Simulation summary

GGA-PBEsol predicts that Ni₂RuTiSi₈ in Cmmm has a longest distance from Ti to its first shell of neighbours of 2.561 Å.
r2SCAN meta-GGA gives Al₃IrRu₄NbTi in Amm2 (-1.5% biaxial strain in the (100) plane) a longest distance from Ti to its first shell of neighbours of 3.201 Å and a strain normal to the (100) plane of 1.327 %.
GGA-PBEsol predicts that Ti₂WTaSi₄ in Pmm2 (+2% biaxial strain in the (100) plane) has a longest distance from Ti to its first shell of neighbours of 2.923 Å and a strain normal to the (100) plane of -2.738 %.
r2SCAN meta-GGA predicts that TiZrSiGe in Pmmm has a longest distance from Ti to its first shell of neighbours of 3.042 Å.
GGA-PBE gives NbTi₅ in Pmmm a longest distance from Ti to its first shell of neighbours of 3.070 Å.
GGA-PBEsol gives TiMnSrSe₄ in Imma (-1.5% biaxial strain in the (001) plane) a longest distance from Ti to its first shell of neighbours of 2.629 Å and a strain normal to the (001) plane of 1.472 %.
GGA-PBEsol predicts that Al₈MoTi₃ in Imm2 has a longest distance from Ti to its first shell of neighbours of 3.048 Å.
GGA-PBE gives Ti2HfCN2 in Immm (at 4 GPa) a longest distance from Ti to its first shell of neighbours of 2.206 Å and a change in volume of -1.502 %.
GGA-PBEsol predicts that TiNbO4 in Cmmm (-2% biaxial strain in the (100) plane) has a longest distance from Ti to its first shell of neighbours of 1.964 Å and a strain normal to the (100) plane of 0.732 %.
GGA-PBEsol gives TiSi2O6 in C2 (-1% biaxial strain in the (100) plane) a longest distance from Ti to its first shell of neighbours of 1.807 Å and a strain normal to the (100) plane of 0.281 %.
GGA-PBE predicts that W2TiVO8 in Pmmm (-3% biaxial strain in the (001) plane) (remark: doubtful) has a longest distance from Ti to its first shell of neighbours of 2.006 Å and a strain normal to the (001) plane of 1.111 %.
GGA-PBEsol predicts that SnZnTi₂ in Pmmm (at 6 GPa) has a longest distance from Ti to its first shell of neighbours of 2.962 Å and a change in volume of -4.497 %.
GGA-PBEsol predicts that Ti₃HfO₈ in Cm (+1% biaxial strain in the (100) plane) has a longest distance from Ti to its first shell of neighbours of 2.258 Å and a strain normal to the (100) plane of -1.241 %.
GGA-PBEsol gives Ti2TaNb2N5 in C2/m (+1% biaxial strain in the (010) plane) a longest distance from Ti to its first shell of neighbours of 2.180 Å and a strain normal to the (010) plane of -0.714 %.
GGA-PBE predicts that ZrTi3Si4 in Cc (+0.75% biaxial strain in the (001) plane) has a longest distance from Ti to its first shell of neighbours of 2.874 Å and a strain normal to the (001) plane of -0.385 %.
GGA-PBE predicts that TiRuSi in Pnma has a longest distance from Ti to its first shell of neighbours of 3.499 Å.